First-principles data

HSE06 hybrid DFT gives NbN in No. 109 a calculated direct gap E$_g$,dir of 1.195 eV.
HSEsol predicts that the (101) face of Sc$_2$Sr$_2$BaO$_6$ in No. 139 (8.0 Å film) has a calculated direct gap E$_g$,dir of 4.236 eV.
HISS gives Sc2Ge2Se5 in Cm a calculated direct gap E$_g$,dir of 1.987 eV and a reciprocal of the direction-averaged inverse hole effective mass of 0.274 mₑ.
HSEsol gives a (001)-oriented film of GaBr$_2$ (about 10 Å thick) a calculated direct gap E$_g$,dir of 3.969 eV.
HSE12+SOC gives the (001) surface of Ca5Se4Te in I4/m (9.0 Å film) a calculated direct gap E$_g$,dir of 3.220 eV.
WC gives the (010) face of ordered AgCl$_{0.5}$Br$_{0.5}$ in No. 42 (11.8 Å film) a calculated direct gap E$_g$,dir of 1.675 eV.
HLE16 predicts that the (001) face of ZnTl$_2$F$_4$ in No. 139 (6.9 Å film) has a calculated direct gap E$_g$,dir of 5.965 eV.
HSE06 hybrid DFT predicts that the (010) face of GaIn$_4$P$_4$As in No. 44 (4.1 Å film) has a calculated direct gap E$_g$,dir of 2.061 eV.